DFT results

Q: What does DFT-PBEsol give for Co1 Ni2 Ru1 (P-6m2, #187)?
A: The ħω_p,c is 4.746 eV, the bulk resistivity × MFP, directional mean is 5.944 10⁻¹⁶ Ω m², the product of resistivity and electron mean free path in the ab plane is 5.420 10⁻¹⁶ Ω m² and the ρλ figure of merit for c-axis transport is 7.370 10⁻¹⁶ Ω m².

Task: estimate the PET-OMat-S (machine-learned potential) result for Bi1 Na3 O4 (I-42m, #121) (remark: without LO-TO splitting).
Answer: highest-frequency Γ mode without LO–TO splitting 593 cm⁻¹

Q: What does DFT-PBE give for Be1 Pb2 Sr1 Ti1 (P4/nmm, #129) (remark: doubtful)?
A: The unit-cell parameter c is 11.60 Å and the shortest center-to-vertex distance in the Pb coordination polyhedron is 2.572 Å.

Q: What does Stillinger-Weber (force field) give for Cd3 S3 Se1 Zn1 (R3m, #160) ((10-10) in-plane biaxial strain of +2.4%)?
A: The softest optical mode frequency at q = 0 (negative if unstable) is 116.4 cm⁻¹.

Task: estimate the PBE+D3(BJ) result for Cl6 K1 Nb1 (I-4m2, #119) (remark: doubtful).
Answer: CBM effective mass 1.57 m_e

Task: estimate the DFT-PBE result for MnGeS2 (C2/m).
Answer: maximum local spin moment 4.199 μ_B

Q: What does PET-OMat-S (machine-learned potential) give for Al8 Co2 Ta1 Ti1 (Imm2, #44) (+3% (001) biaxial strain, out-of-plane dimension fixed)?
A: The strain energy per atom is 22.29 meV/atom and the avg. in-plane stress (+ = tension) is 7.502 GPa.

Task: estimate the DFT-PBEsol result for La1 O3 Y1 (P3m1, #156) ((10-10) in-plane biaxial strain of -0.5%) (remark: without LO-TO splitting).
Answer: highest-frequency Γ mode without LO–TO splitting 494 cm⁻¹

Task: estimate the MACE-MPA-0+D3(BJ) (machine-learned potential) result for Ge1 O8 Si1 Sn2 (I-4, #82) ((110) in-plane biaxial strain of -0.8%).
Answer: strain energy per atom 1.124 meV/atom and avg. in-plane stress (+ = tension) -2.242 GPa

Task: estimate the TPSS result for hcp Cu (P6₃/mmc, #194).
Answer: mean density of states in a window of roughly ±0.2 eV centred on E_F 0.329 states/eV per atom and average Fermi velocity 9.741 10⁵ m/s

Task: estimate the PET-OMat-S (machine-learned potential) result for Ge1 Pt2 Si1 (Pmma, #51) ((001) in-plane biaxial strain of +3%).
Answer: strain energy per atom 19.36 meV/atom and avg. in-plane stress (+ = tension) 6.339 GPa

Task: estimate the DFT-PBEsol result for Mo1 N2 O2 Ti1 (C2/m, #12) ((010) in-plane biaxial strain of +0.5%).
Answer: theoretical E_gap 1.53 eV

When Cu1 Fe2 O4 (Fd-3m) is measured, the saturation moment per atom is 0.186 μB (inverse spinel).
Q: What does WC give for Cu1 Fe2 O4 (Fd-3m, #227)?
A: The net magnetization is 0.43 μ_B/atom.

Task: estimate the AM05 result for matlockite (PbFCl) (P4/nmm) (at 2 GPa) (remark: doubtful).
Answer: hole eff. mass (directional harmonic avg.) 0.873 m_e

Task: estimate the PET-OMat-S (machine-learned potential) result for Co1 Fe2 O4 (Fd-3m, #227) ((001) in-plane biaxial strain of -1%).
Answer: atomic volume 11.1 A^3/atom

Task: estimate the DFT-PBEsol result for a two-dimensional (2D) nanosheet of C1 Ge2 O2 (strained -1.5% along both in-plane axes).
Answer: strain energy per atom 5.505 meV/atom and average in-plane stress (tensile positive) -2.932 N/m